First-principles data

When the Ir(100) surface reaction Ir(cyclo[CH₂CH₂CHCHCH₂CHCHCH])(MeCp)* → Ir(MeCp)* + cyclo[CH₂CH₂CHCHCH₂CHCHCH]* is calculated with harmonic transition-state theory on rev-vdW-DF2 (remark: this method missed its lab check on barriers; close to its periodic image, so may depend on the cell's size; DFT didn't follow the whole path), the common logarithm of the rate constant of the back reaction in s⁻¹ per site, at 300 °C and unit coverages is -4.7.
We ran harmonic transition-state theory on r²SCAN+rVV10//rev-vdW-DF2 on the reaction Ru(EtCp)(dmpd)* + O* → Ru(cyclo[C(CH2CH3)CCHCHCH])(dmpd)* + OH* on Ru(10-15) (dmpd: 2,4-dimethylpentadienyl) (remark: the same calculation in rev-vdW-DF2 missed its lab check on barriers; an adsorbate's ring lies on the surface, and has nearly left its metal; the barrier may be far too high, as the path may not begin at the reactant's lowest pose) and found that its common logarithm of the rate constant of the back reaction in s⁻¹ per site, at 300 °C and unit coverages is -11.0.
We ran harmonic transition-state theory on optB88-vdW//rev-vdW-DF2 on the reaction Ni(dmap)2* → Ni(dmap)* + dmap* on Al-terminated NiAl(100) (dmap: 1-dimethylamino-2-propoxide) (remark: the same calculation in rev-vdW-DF2 missed its lab check on barriers) and found that its common logarithm of the rate constant of the back reaction in s⁻¹ per site, at 300 °C and unit coverages is 4.7 and its base-10 logarithm of the reactive sticking coefficient at 300 °C is 0.0.
We ran harmonic transition-state theory on RPBE//rev-vdW-DF2 on the reaction dmap* → CH3N(CH2)CH2CH(CH3)O* + H* on Al/Cu-terminated θ-CuAl2(101) (dmap: 1-dimethylamino-2-propoxide) (remark: the surface itself rearranges) and found that its common logarithm of the rate constant of the back reaction in s⁻¹ per site, at 300 °C and unit coverages is 1.9.
When the reaction Ti(cyclo[CCHCHCHCH])(Cp)* → Ti(Cp)* + cyclo[CCHCHCHCH]* on Si/Ti-terminated Ti5Si3(0001) is calculated with harmonic transition-state theory on r²SCAN+rVV10//rev-vdW-DF2 (remark: the same calculation in rev-vdW-DF2 missed its lab check on barriers; run without spin, with rev-vdW-DF2's change with spin added; the program warned about an electronic state; the path may rise further; only an estimate, as no saddle converged), the common logarithm of the rate constant of the back reaction in s⁻¹ per site, at 300 °C and unit coverages is 7.5.
We ran harmonic transition-state theory on optB88-vdW//rev-vdW-DF2 on the reaction Si3H8* → SiH3SiH2* + SiH3* on Co/Si-terminated CoSi(100) precovered with 1.3 iPr-amd per nm² (1.56 nm² cell, iPr-amd: N,N'-diisopropylacetamidinate) (remark: the same calculation in rev-vdW-DF2 missed its lab check on clean surfaces' barriers) and found that its common logarithm of the rate constant of the back reaction in s⁻¹ per site, at 300 °C and unit coverages is 3.6 and its log₁₀ of the reaction probability per gas-surface collision at 300 °C, without blocking by the layer is 0.0.
When the dissociation of adsorbed SiHCl₃ into adsorbed SiHCl₂ and Cl on PF₃-precovered Ni/Si-terminated NiSi(111) (2.6 PF₃/nm²) (surface cell area 1.16 nm²) is calculated with harmonic transition-state theory on RPBE//rev-vdW-DF2 (remark: the layer rearranges into a higher form than its reference, and a lower one may exist; the saddle is mainly another motion than the bond's breaking), the common logarithm of the rate constant of the back reaction in s⁻¹ per site, at 300 °C and unit coverages is -3.8 and the log₁₀ of the reaction probability per gas-surface collision at 300 °C, without blocking by the layer is -18.6.
When the reaction Hf(MeCp)2N* → Hf(MeCp)2* + N* on Hf/N-terminated HfN(100) is calculated with harmonic transition-state theory on optB88-vdW//rev-vdW-DF2 (remark: the same calculation in rev-vdW-DF2 missed its lab check on barriers; the barrier may be far too high, as the path may not begin at the reactant's lowest pose), the common logarithm of the rate constant of the back reaction in s⁻¹ per site, at 300 °C and unit coverages is 9.7.
When the reaction SiH₂Cl₂* → SiHCl₂* + H* on Si-terminated NbSi₂(101̄2) precovered with 7.8 CH₃ per nm² (surface cell area 1.53 nm²) is calculated with harmonic transition-state theory on r²SCAN+rVV10//rev-vdW-DF2 (remark: the same calculation in rev-vdW-DF2 missed its lab check on clean surfaces' barriers; the surface itself rearranges; the layer rearranges into a higher form than its reference, and a lower one may exist; may include a further rebuilding of the surface; the barrier may be far too high, as the top wasn't joined to the reactant; no saddle, as the path falls straight to the products), the common logarithm of the rate constant of the back reaction in s⁻¹ per site, at 300 °C and unit coverages is 2.7.
When H loss from adsorbed Mo(NH₂)(PF₃)₄ to give Mo(NH)(PF₃)₄* and H* on β-Mo₂N(001) with Mo/N termination is calculated with harmonic transition-state theory on RPBE//rev-vdW-DF2 (remark: a bond is so stretched that an adsorbate may be little more than its pieces), the common logarithm of the rate constant of the back reaction in s⁻¹ per site, at 300 °C and unit coverages is 2.6.
When the dissociation of SiHI₂* into SiI₂* and H* on the Si-terminated HfSi(210) surface (lattice parameters b < c < a) is calculated with harmonic transition-state theory on rev-vdW-DF2 (remark: this method missed its lab check on barriers), the common logarithm of the rate constant of the back reaction in s⁻¹ per site, at 300 °C and unit coverages is 10.3.
When the reaction RhO(Cp)* → Rh(Cp)* + O* on Rh(100) is calculated with harmonic transition-state theory on RPBE//rev-vdW-DF2 (remark: the barrier may be far too high, as the path may not begin at the reactant's lowest pose), the common logarithm of the rate constant of the back reaction in s⁻¹ per site, at 300 °C and unit coverages is 0.6.
We ran harmonic transition-state theory on r²SCAN+rVV10//rev-vdW-DF2 on bond cleavage in Ta(NH₂)I₃* yielding Ta(NH)I₃* + H* on ε-TaN(101̄1) terminated by N atoms (remark: the same calculation in rev-vdW-DF2 missed its lab check on barriers; a pose with a barely broken bond is lower; the barrier may be far too high, as the path may not begin at the reactant's lowest pose; no saddle was found on the path; further bonds break past the saddle) and found that its common logarithm of the rate constant of the back reaction in s⁻¹ per site, at 300 °C and unit coverages is 6.4.
When the reaction SiI3OC(CH3)(CHC(CH3)(O))* → SiI2OC(CH3)(CHC(CH3)(O))* + I* on Co/Si-terminated CoSi2(110) is calculated with harmonic transition-state theory on rev-vdW-DF2 (remark: this method missed its lab check on barriers; the saddle has no imaginary mode on a rigid slab), the common logarithm of the rate constant of the back reaction in s⁻¹ per site, at 300 °C and unit coverages is -2.5 and the base-10 logarithm of the reactive sticking coefficient at 300 °C is 0.0.
When the reaction SiBr3N(CH3)2* → N(CH3)2* + SiBr3* on Mo/Si-terminated tetragonal MoSi2(110) is calculated with harmonic transition-state theory on r²SCAN+rVV10//rev-vdW-DF2 (remark: the same calculation in rev-vdW-DF2 missed its lab check on barriers; only an estimate, as no saddle converged), the common logarithm of the rate constant of the back reaction in s⁻¹ per site, at 300 °C and unit coverages is 1.6 and the base-10 logarithm of the reactive sticking coefficient at 300 °C is 0.0.
We ran harmonic transition-state theory on optB88-vdW//rev-vdW-DF2 on the surface step SiI₂N(CH₃)₂* → N(CH₃)₂* + SiI₂* on silicon/titanium-terminated C54-TiSi₂(131), cell axes a < b < c (remark: the same calculation in rev-vdW-DF2 missed its lab check on barriers; further bonds break past the saddle) and found that its common logarithm of the rate constant of the back reaction in s⁻¹ per site, at 300 °C and unit coverages is 7.9.